At the DFT-PBEsol level, EuC$_{2}$ (europium dicarbide) (C2/c) shows a longitudinal speed of sound in a polycrystal of 4.128 km/s, a transverse speed of sound in a polycrystal of 2.354 km/s and an elastic Debye temperature of 311.6 K. At the BEEF-vdW level, ordered NiSe$_{1.5}$S$_{0.5}$ (C2/m) (C2/m order with 33% unlike pairs) (remark: doubtful: it includes the strain energy of another functional's geometry) shows an energy of formation of -0.21 eV/atom.